4H-silicon carbide (P6₃mc), O interstitial (Oᵢ), 4H polytype, charge -2 / r²SCAN (remark: such values missed their lab check) / initial-state contribution to the C 1s XPS binding-energy shift from the pristine crystal, averaged over 6 atoms 2.3 Å from the defect centre: -1.37 eV / initial-state ΔBE(C 1s) vs. defect-free crystal (single atom at r = 3.7 Å from defect center): -0.90 eV / initial-state ΔBE(C 1s) vs. defect-free crystal (single atom at r = 3.8 Å from defect center): -0.86 eV